DFT results

According to r²SCAN, NbHfSi₂C₄ [P3m1] (-2.25% equibiaxial strain in (0001)) has a lowest zone-center optical phonon frequency (negative if imaginary) of 34.46 cm^-1.
According to OFR2, Zr2PdNi3Al2 [P3m1] has an electronic DOS in a window of about ±0.2 eV centered on the Fermi energy of 0.663 states/eV per atom.
According to PBEsol+D3(BJ), copper(III) fluoride [C2/m] (-1.6% equibiaxial strain in (001)) has a maximum atom-resolved spin moment of 1.009 μB.
At the MACE-MPA-0 (machine-learned potential) level, SrGeP [P4/nmm] (remark: doubtful: the cell is unstable against strain in DFT) shows a C11 of 70.44 GPa, a C12 of 32.02 GPa, a C13 of 4.37 GPa, a C33 of 99.02 GPa and a C44 of -28.81 GPa.